Compound	Space group	Case	Theory	Formation energy [eV/atom]	experiment
V3Sn	Cmcm, #63	nonmagnetic calculation	r2SCAN	-0.07	V3Sn (cubic, Pm-3n): formation enthalpy -66.9 kJ/mol (298 K)
UNiAs2	P4/nmm, #129	-	r2SCAN	-0.77	-
Ga2Si2O7	C2/c, #15	-	r2SCAN	-2.57	-
Zr6CuO	P-1, #2	-	r2SCAN	-0.72	-